Simulation summary

crystal; space group; case; functional; ionisation energy [eV]
SnGe (10-10); No. 186; 3.7 Å film, hydrogen-capped; r²SCAN; 5.02
Al5P3As2; -; thin (010)-oriented layer, about 8 Å thick ({110} on the underlying cubic axes), with N for the outermost As; PBEsol; 5.26
Cs2PbSbH (010); No. 11; 13.9 Å film; PBEsol; 2.77
Zr2N2O (110); No. 12; 11.7 Å film; r²SCAN; 5.03